Crystal	Symmetry	Case	Functional	Remark	Result
Ti<sub>2</sub>SiSb<sub>3</sub>	P-4m2	-	rMS-RPBEl	-	density of states within about 0.4 eV of the Fermi energy 0.396 states/eV per atom
HfZrAsP	P-3m1	tantalum substitutional on hafnium (Ta<sub>Hf</sub>), site fraction 1/8	HSE	-	density of states within about 0.4 eV of the Fermi energy 0.218 states/eV per atom
SrCa2LaIr	P4/mmm	neutral Ca-on-Sr antisite, 30-atom cell	vdW-DF	-	density of states within about 0.4 eV of the Fermi energy 0.691 states/eV per atom
La<sub>2</sub>Au<sub>4</sub>Al<sub>3</sub>Si	P-4m2	neutral gold vacancy defect (v<sub>Au</sub>) (site 1 of 3), calculated in a cell of 30 atoms	OFR2	-	density of states within about 0.4 eV of the Fermi energy 0.510 states/eV per atom
CrFePt₆	P4/mmm	Ru incorporated on the Fe sublattice, on 1 of 4 sublattice sites	r²SCAN	-	density of states within about 0.4 eV of the Fermi energy 0.969 states/eV per atom; spin polarization ratio near the Fermi energy 28.29 %; net spin magnetic moment per cell 32.07 μ_B; maximum spin magnetic moment on a single atom 3.550 μ_B
MgFeNi₂C	P4/mmm, No. 123	-	r²SCAN	-	density of states within about 0.4 eV of the Fermi energy 0.572 states/eV per atom; spin polarization ratio near the Fermi energy 0.94 %; maximum spin magnetic moment on a single atom 2.390 μ_B
TiTaGe	P31m	-	GGA-PBEsol	-	density of states within about 0.4 eV of the Fermi energy 0.785 states/eV per atom
LaMn<sub>12</sub>	I4/mmm	neutral manganese vacancy defect (v<sub>Mn</sub>) (12-fold site), calculated in a cell of 26 atoms	GGA-PBEsol	doubtful	density of states within about 0.4 eV of the Fermi energy 1.324 states/eV per atom
TiMo<sub>2</sub>GaC<sub>2</sub>	P6<sub>3</sub>/mmc	cadmium substitutional on gallium (Cd<sub>Ga</sub>), site fraction 1/8	r²SCAN	-	density of states within about 0.4 eV of the Fermi energy 0.408 states/eV per atom
Au<sub>4</sub>InSn<sub>2</sub>	Pbam	-	HSEsol	doubtful	density of states within about 0.4 eV of the Fermi energy 0.274 states/eV per atom
ScTaRuIr	F-43m	molybdenum substitutional on tantalum (Mo<sub>Ta</sub>), site fraction 1/8	HSE	-	density of states within about 0.4 eV of the Fermi energy 0.614 states/eV per atom
Sr<sub>3</sub>Rh<sub>2</sub>Zn	R-3c	barium substitutional on strontium (Ba<sub>Sr</sub>), site fraction 1/12	AM05	-	density of states within about 0.4 eV of the Fermi energy 0.458 states/eV per atom
Ag<sub>5</sub>Al	Pmmn	-	GGA-PBEsol	doubtful	density of states within about 0.4 eV of the Fermi energy 0.310 states/eV per atom
D019 WIr<sub>3</sub>	P6<sub>3</sub>/mmc	copper substitutional on tungsten (Cu<sub>W</sub>), site fraction 1/6	r²SCAN	-	density of states within about 0.4 eV of the Fermi energy 0.538 states/eV per atom
Fe<sub>11</sub>Ge<sub>5</sub>	Pm-3m	neutral iron antisite on the germanium site (Fe<sub>Ge</sub>) (site 2 of 3), calculated in a cell of 32 atoms	r²SCAN	-	density of states within about 0.4 eV of the Fermi energy 0.804 states/eV per atom; spin polarization ratio near the Fermi energy -52.63 %; net spin magnetic moment per cell 55.79 μ_B; maximum spin magnetic moment on a single atom 3.040 μ_B
MgAu<sub>8</sub>Al<sub>2</sub>	P-1	neutral magnesium antisite on the aluminum site (Mg<sub>Al</sub>), calculated in a cell of 33 atoms	r²SCAN	-	density of states within about 0.4 eV of the Fermi energy 0.242 states/eV per atom
Y<sub>2</sub>RuNi<sub>3</sub>P<sub>4</sub>	P-4m2	sulfur substitutional on phosphorus (S<sub>P</sub>) (site 2 of 3), site fraction 1/16	r²SCAN	-	density of states within about 0.4 eV of the Fermi energy 0.427 states/eV per atom
CrZr<sub>2</sub>TaC<sub>4</sub>	Cmmm	neutral chromium vacancy defect (v<sub>Cr</sub>), calculated in a cell of 32 atoms	r2SCAN+rVV10	-	density of states within about 0.4 eV of the Fermi energy 0.227 states/eV per atom; spin polarization ratio near the Fermi energy 28.58 %; net spin magnetic moment per cell 5.154 μ_B; maximum spin magnetic moment on a single atom 2.406 μ_B
TiV2N	P4/nmm	Hf substituting for Ti, 1 in 8	HSE	-	density of states within about 0.4 eV of the Fermi energy 0.544 states/eV per atom
A15 Nb<sub>3</sub>Ir	-	silicon substitutional on iridium (Si<sub>Ir</sub>), 12.5% Si-doped	SCAN	-	density of states within about 0.4 eV of the Fermi energy 0.663 states/eV per atom
Fe<sub>4</sub>Co<sub>5</sub>	I4/mmm	manganese substitutional on iron (Mn<sub>Fe</sub>), site fraction 1/12	r²SCAN	-	density of states within about 0.4 eV of the Fermi energy 0.549 states/eV per atom; spin polarization ratio near the Fermi energy -51.21 %; net spin magnetic moment per cell 63.15 μ_B; maximum spin magnetic moment on a single atom 3.425 μ_B
Sc<sub>4</sub>SbTe<sub>3</sub>	I4/mmm	neutral scandium interstitial (Sc<sub>i</sub>), calculated in a cell of 32 atoms	LDA	-	density of states within about 0.4 eV of the Fermi energy 0.761 states/eV per atom
Ru<sub>2</sub>RhCo<sub>3</sub>Al<sub>6</sub>	P1	-	r²SCAN	doubtful: a missing or small moment may come from starting with too little spin, or none	density of states within about 0.4 eV of the Fermi energy 0.327 states/eV per atom
Pt<sub>12</sub>Si<sub>3</sub>Ge	P-42m	-	r²SCAN	-	density of states within about 0.4 eV of the Fermi energy 0.354 states/eV per atom